## TiSiC2 [P3m1]
rSCAN results
calculated maximum gap around the Fermi energy: 1.240 eV
calculated E_LUMO − E_HOMO: 1.240 eV

## hafnium indium carbide MAX phase (101̄0) [#194], film 8.6 angstroms in thickness
MACE-MPA-0 (machine-learned potential) results
E_surf: 2.09 J/m²

## Ti3IrSi4 [Pm], neutral Si vacancy (site 4 of 4), 32-atom cell
DFT (PBE) results
electronic density of states near the Fermi level (within about 0.4 eV): 0.621 states/eV per atom

## titanium niobium nitride (Ti₄NbN₅) [#71]
PET-OMAD-S (machine-learned potential) results
Voigt–Reuss–Hill shear modulus: 150.4 GPa
polycrystalline Young's modulus (Hill): 381.4 GPa
ν (Hill average): 0.268
polycrystalline longitudinal sound velocity: 8.768 km s⁻¹
speed of sound (shear waves, polycrystal): 4.937 km s⁻¹
Debye temperature Θ_D from the average sound velocity: 771.1 K

## Bi₂Sb₂SeTe₅ [#12], atomically thin sheet, 1 layer thick
HSE06@PBE results
calculated minimum direct band gap: 1.364 eV

## epsilon-Ag₃Sn (100), film 9.6 angstroms in thickness
DFT (PBEsol) results
average nearest-neighbor distance: 2.902 Å
height difference between the highest and lowest nuclei in the film: 7.299 Å
minimum interatomic distance: 2.884 Å

## silver scandium sulfide (AgScS₂) [#160], (112̄0) facet, film 7.5 angstroms in thickness
DFT (PBE) results
E_surf: 0.43 J/m²

## B6O [R-3m], N substituting for O, 25% N
r2SCAN meta-GGA results
a: 5.392 Å
unit-cell edge length c: 12.27 Å
⟨d⟩ from the doped site to its 3 NNs: 1.473 Å
relative change in volume per atom: 0.459 %